Simulation summary

[ωB97M-V//ωB97X-D3(BJ)] gas-phase dissociation GeCl3(OMe)⁺ → GeCl2(OMe)⁺ + Cl (remark: not checked against measurements): dissociation energy at 0 K = 1.64 eV
[r²SCAN] O vacancy with added H near the interface of amorphous Al2O3 on β-Ga2O3(-201), 1.1 Å into the amorphous Al2O3 from interface 1 (remark: one site in one model; the passivant doesn't stay bonded at the defect; this method missed its lab check): O-H bond length (charge state +3) = 1.008 Å, harmonic O-H stretch wavenumber (charge state +3) = 2909 cm-1, anharmonic O-H stretch wavenumber (charge state +3) = 2444 cm-1, harmonic O-D stretch wavenumber (charge state +3) = 2118 cm-1, anharmonic O-D stretch wavenumber (charge state +3) = 1883 cm-1
[PBE0-D3(BJ)//ωB97M-V] gas-phase reaction RhF3 + SiH4 → RhHF2 + SiH3F (remark: not checked against measurements; the reactants first form a complex; oxidative addition wasn't searched): activation enthalpy at 298 K (one step, from separated reactants) = -58.8 kJ/mol
[B3LYP-D4/C-PCM with no outer waters] [CrO₂(O₂)(H₂O)] in water, roughly trigonal bipyramidal, singlet, ligand bound by 2 O; ligand, in any protonation state: peroxide: O-H bond length of the most positive H = 0.976 Å, zero-point energy = 101.4 kJ/mol, coordination number of Cr = 5
[PBEsol with a finer k-mesh on r²SCAN+rVV10 geometries] short-circuited Al(111)/wurtzite Al₀.₆₇Sc₀.₃₃N(0001)/Al(111) capacitor, 16 cation planes thick, ordered alloy with zigzag chains of the rarer cation, fcc Al strained to fit the film, abrupt single-domain model (remark: the same calculation in HSE06 missed its lab check; an electrode reconstructed): electron barrier (interface that the polarization points away from) = 0.65 eV, electron barrier (interface that the polarization points toward) = 0.83 eV, hole barrier (interface that the polarization points away from) = 2.18 eV, hole barrier (interface that the polarization points toward) = 1.99 eV
[ωB97M-V//ωB97X-D3(BJ)] gas-phase Cl-loss channel [IrCl₂(NH₂)]⁺ → [IrCl(NH₂)]⁺ + Cl (remark: not checked against measurements): dissociation energy at 0 K = 3.22 eV
[r²SCAN+rVV10] nonpolar o-phase (Pbcn) HfO₂ (100) film with 4 layers of metal ions and vacuum on both sides, indexed on a 4.9 × 5.7 × 5.2 Å cell, bare (remark: the same calculation in HSE06 missed its lab check; the k-mesh can miss a band edge): ionisation energy (from the bulk band edge, mean of both faces) = 8.16 eV
[PBEsol] FeSi-type CoSi, Ir at the Co position (remark: not checked against measurements): change in formation energy at a hydrostatic volume change of -1.5% = 146 meV, change in formation energy at a hydrostatic volume change of +1.5% = -137 meV, change in formation energy at -2% biaxial strain in the (001) plane = 250 meV, change in formation energy at +2% biaxial strain in the (001) plane = -209 meV, change in formation energy at -1% strain under uniaxial stress along [100] = 43 meV, change in formation energy at +1% strain under uniaxial stress along [100] = -40 meV